First-principles data

r2SCAN on r2SCAN+rVV10 geometries predicts that a C atom (in a molecule with no bond to the surface; bonded to 3 H and C; one of 2 alike) of intact adsorbed acetone on amorphous SiO2 surface at a coverage of 4.1 OH per nm² (areal coverage of 0.69 per square nanometer) (remark: one small patch, and a learned potential made the glass; the surface is metastable, as it has a lower form; at best metastable, as a reacted form is lower) has a Bader charge of C (ground state) of -0.03 e, a Bader charge of C (with the core hole, counting its charge) of -1.13 e, an adsorbate's gain of Bader electrons with the core hole (which overstates the charge transfer) of 0.07 and a range of the initial-state C 1s shifts over the like atoms (highest less lowest) of 0.10 eV.